Simulation summary

the gas-phase abstraction Ru(cymene)(tmm) + OH → Ru(cyclo[C(CH(CH3)2)CHCHC(CH2)CHCH])(tmm) + H2O (cymene: p-cymene, tmm: trimethylenemethane) was studied in ωB97M-V//ωB97X-D3(BJ) (remark: this method missed its lab check on activation energies), where its enthalpy of activation at 298 K (doublet pathway, from separated reactants) equals -40.9 kJ mol⁻¹.